At the DD-r2SCAN level, the N_O defect in hexagonal lanthanum(III) oxide (spin-polarized, total moment 0 μB at charge state +5 and 1 μB at charge state +4) (remark: an unsure charge correction; the host also self-traps holes; such values missed their lab check) shows a Franck-Condon photoionization energy for hole release from charge +5 of 2.85 eV.